Simulation summary

formula, symmetry, system, lab value, method, result
AlRuO₄, Cmmm, -, -, hybrid DFT (HSE06), calculated min. direct gap 0.69 eV
Ba₄SrH₄(CN₂)₃, R-3m, -, -, HSEsol, mean atomic volume 19.2 Å^3/atom
ZnGeP₂, P-4m2, -, ZnGeP2 (I-42d): band gap 2.2 eV, hybrid DFT (HSE06), calculated band gap 0.93 eV
LiNiSb, F-43m, "(210) surface, no spin", -, r2SCAN+rVV10, surface energy γ 0.96 J/m2
Zr₃₅Po, P-6m2, -, -, DFT (r2SCAN), crystal density 6.67 g/cm³; ΔE vs. competing phases 43 meV/atom; cohesive energy (E_coh) 5.59 eV atom⁻¹; density of states at the Fermi level 0.86 per eV per atom
BiP₉, P2₁/c, -, -, hybrid DFT (HSE06), calculated min. direct gap 2.24 eV; calculated band gap in the presence of spin-orbit coupling 1.99 eV; crystal density 3.06 g/cm³
CsSc₄S₆, C2/m, -, -, DFT (r2SCAN), rigidity modulus 32 GPa; Young modulus 81 GPa
HfZrCN, P4/mmm, -, -, DFT (r2SCAN), crystal density 10.00 g/cm³; ΔE vs. competing phases 0 meV/atom; cohesive energy (E_coh) 7.66 eV atom⁻¹; density of states at the Fermi level 0.22 per eV per atom